First-principles data

| Compound | System | Method | Remark | Initial-state O 1s binding-energy shift (relative to its element's mean in the defect-free film) [eV] | Initial-state O 1s binding-energy shift (relative to the same atom without the defect) [eV] |
|---|---|---|---|---|---|
| amorphous oxide with a metal composition of In:Ga:Zn = 1:1:2 | O atom (bonded to 1 In and 2 Ga; 3.48 Å from the defect) at an O vacancy (charge 0; the missing O was bonded to 2 Ga and 1 Zn; nearest metals Zn at 1.5 Å, Ga at 1.8 Å, Ga at 2.1 Å, Zn at 3.1 Å and Zn at 3.3 Å) | r2SCAN | not checked against measurements; a learned potential made the glass; includes a lasting rearrangement of the glass; with the core hole its sign may differ | 0.18 | -0.60 |
| amorphous oxide of In and Ga in the atomic ratio 1:5 | O atom (bonded to 1 In and 2 Ga; 3.17 Å from the defect) at an O vacancy (charge +2; the missing O was bonded to 3 Ga; nearest metals Ga at 2.2 Å, Ga at 2.6 Å, Ga at 2.9 Å, Ga at 3.1 Å and Ga at 3.1 Å) | r2SCAN | not checked against measurements; a learned potential made the glass; without the cell's charged background, about 0.2 eV higher per unit of positive charge; with the core hole its sign may differ | 0.29 | 0.04 |
| amorphous In-Ga oxide (In:Ga = 2:1) | O atom (bonded to 2 In and 1 Ga; 3.99 Å from the defect) (the lower in shift of 2 such) at an O vacancy holding one H (charge -1; as H on metal; the missing O was bonded to 4 In; nearest metals In at 2.0 Å, In at 2.2 Å, In at 2.4 Å, In at 2.6 Å and Ga at 3.4 Å) | r2SCAN | not checked against measurements; a learned potential made the glass; it may ionize in a larger cell; metals trap two of the electrons, and in HSE06 such forms are almost never as stable as charge +1; includes a lasting rearrangement of the glass; without the cell's charged background, about 0.2 eV higher per unit of positive charge; with the core hole its sign may differ | -0.54 | 0.11 |
| amorphous oxide of In and Zn in the atomic ratio 5:1 | O atom (neighbours Zn at 1.90 Å (which has 4 O), In at 2.05 Å (5 O), In at 2.21 Å (4 O), In at 2.38 Å (6 O); 2.36 Å from the defect) at an O vacancy (charge 0; the missing O was bonded to 3 In; nearest metals In at 1.8 Å, In at 1.9 Å, In at 2.4 Å, Zn at 3.0 Å and In at 3.8 Å) | r2SCAN | not checked against measurements; a learned potential made the glass; with the core hole its sign may differ | 0.59 | 0.57 |
| amorphous oxide with a metal composition of In:Ga:Zn = 1:4:1 | O atom (bonded to 3 In; 3.96 Å from the defect) at an O vacancy (charge 0; the missing O was bonded to 3 Ga; nearest metals Ga at 1.4 Å, Ga at 1.7 Å, Ga at 2.0 Å, Ga at 3.3 Å and Ga at 3.7 Å) | r2SCAN | not checked against measurements; a learned potential made the glass; includes a lasting rearrangement of the glass; with the core hole its sign may differ | -0.66 | 0.13 |
| amorphous oxide with a metal composition of In:Ga:Zn = 2:1:3 | O atom (bonded to 2 In, 1 Ga and 1 Zn; 3.93 Å from the defect) at interstitial H (charge -1; as a hydroxyl; nearest metals Ga at 2.3 Å, In at 2.7 Å, Zn at 2.7 Å, In at 2.9 Å and In at 3.0 Å) | r2SCAN | not checked against measurements; a learned potential made the glass; the structure isn't a minimum in HSE06; it may ionize in a larger cell; metals trap two of the electrons, and in HSE06 such forms are almost never as stable as charge +1; without the cell's charged background, about 0.2 eV higher per unit of positive charge; with the core hole its sign may differ | 0.16 | 0.15 |
| amorphous In-Ga oxide (In:Ga = 1:2) | O atom (bonded to 2 In and 1 Ga; 2.76 Å from the defect) at interstitial H (charge -1; as H on metal; nearest metals In at 1.9 Å, In at 2.0 Å, Ga at 3.2 Å, Ga at 3.2 Å and In at 3.5 Å) | r2SCAN | not checked against measurements; a learned potential made the glass; usually not the lowest form at this charge; includes a lasting rearrangement of the glass; without the cell's charged background, about 0.2 eV higher per unit of positive charge; with the core hole its sign may differ | 0.26 | 0.08 |
| amorphous form of Ga2O3 | O atom (bonded to 3 Ga; 2.88 Å from the defect) at an O vacancy (charge 0; the missing O was bonded to 3 Ga; nearest metals Ga at 1.7 Å, Ga at 1.7 Å, Ga at 2.1 Å, Ga at 3.1 Å and Ga at 3.2 Å) | r2SCAN | not checked against measurements; a learned potential made the glass; with the core hole its sign may differ | -0.06 | -0.09 |
| amorphous oxide of In and Zn in the atomic ratio 1:1 | O atom (bonded to 3 In and 1 Zn; 3.92 Å from the defect) at interstitial H (charge +1; as a hydroxyl; nearest metals Zn at 2.2 Å, In at 2.6 Å, In at 2.7 Å, In at 2.7 Å and In at 2.9 Å) | r2SCAN | not checked against measurements; a learned potential made the glass; without the cell's charged background, about 0.2 eV higher per unit of positive charge; with the core hole its sign may differ | 0.36 | 0.17 |
| amorphous oxide with a metal composition of In:Ga:Zn = 1:2:1 | O atom (bonded to 2 In and 1 Zn; 2.78 Å from the defect) at an O vacancy (charge +2; the missing O was bonded to 2 Ga and 2 Zn; nearest metals Ga at 2.1 Å, Zn at 2.2 Å, Zn at 2.5 Å, Ga at 2.6 Å and Ga at 3.4 Å) | r2SCAN | not checked against measurements; a learned potential made the glass; without the cell's charged background, about 0.2 eV higher per unit of positive charge; with the core hole its sign may differ | -0.14 | 0.29 |
| amorphous form of In2O3 | O atom (bonded to 3 In; 2.36 Å from the defect) at interstitial H (charge +1; as a hydroxyl; nearest metals In at 2.5 Å, In at 2.6 Å, In at 2.6 Å, In at 3.0 Å and In at 3.4 Å) | r2SCAN | not checked against measurements; a learned potential made the glass; without the cell's charged background, about 0.2 eV higher per unit of positive charge; with the core hole its sign may differ | 0.02 | 0.14 |
| amorphous oxide with a metal composition of In:Ga:Zn = 4:1:1 | O atom (bonded to 2 In and 1 Ga; 1.83 Å from the defect) at interstitial H (charge +1; as a hydroxyl; nearest metals Ga at 2.6 Å, In at 2.6 Å, In at 2.8 Å, In at 3.0 Å and In at 3.3 Å) | r2SCAN | not checked against measurements; a learned potential made the glass; the structure isn't a minimum in HSE06; includes a lasting rearrangement of the glass; without the cell's charged background, about 0.2 eV higher per unit of positive charge; with the core hole its sign may differ | 0.04 | 0.34 |
| a-InGaZnO4 at a low density of 5.24 g/cm³ | O atom (bonded to 3 In; 2.96 Å from the defect) at an O vacancy with one H 3.7 Å away (charge -1; as H on metal; the missing O was bonded to 1 In and 2 Zn; the metals nearest to the vacant site are In at 1.7 Å, Zn at 1.8 Å, Zn at 1.9 Å, Zn at 2.5 Å and Zn at 3.2 Å) | r2SCAN | not checked against measurements; a learned potential made the glass; metals trap two of the electrons, and in HSE06 such forms are almost never as stable as charge +1; without the cell's charged background, about 0.2 eV higher per unit of positive charge; with the core hole its sign may differ | -0.41 | -0.03 |
| amorphous oxide with a metal composition of In:Ga:Zn = 2:1:1 | O atom (bonded to 2 In, 1 Ga and 1 Zn; 3.99 Å from the defect) at interstitial H (charge -1; as H on metal; nearest metals In at 1.8 Å, Ga at 1.9 Å, Ga at 2.7 Å, Ga at 3.2 Å and In at 3.2 Å) | r2SCAN | not checked against measurements; a learned potential made the glass; the structure isn't a minimum in HSE06; usually not the lowest form at this charge; includes a lasting rearrangement of the glass; without the cell's charged background, about 0.2 eV higher per unit of positive charge; with the core hole its sign may differ | 0.38 | -0.25 |
| amorphous In-Ga oxide (In:Ga = 3:1) | O atom (bonded to 4 In; 3.34 Å from the defect) at an O vacancy (charge +2; the missing O was bonded to 3 In and 1 Ga; nearest metals In at 2.1 Å, Ga at 2.4 Å, In at 2.5 Å, In at 2.7 Å and Ga at 3.3 Å) | r2SCAN | not checked against measurements; a learned potential made the glass; without the cell's charged background, about 0.2 eV higher per unit of positive charge; with the core hole its sign may differ | -0.07 | -0.23 |
| amorphous oxide of In and Zn in the atomic ratio 2:1 | O atom (neighbours Zn at 2.06 Å (which has 4 O), In at 2.17 Å (5 O), In at 2.18 Å (6 O), In at 2.18 Å (5 O); 3.25 Å from the defect) at an O vacancy (charge 0; the missing O was bonded to 3 In and 1 Zn; nearest metals In at 1.6 Å, Zn at 1.8 Å, In at 2.0 Å, In at 2.9 Å and In at 3.7 Å) | r2SCAN | not checked against measurements; a learned potential made the glass; includes a lasting rearrangement of the glass; with the core hole its sign may differ | 0.08 | 0.53 |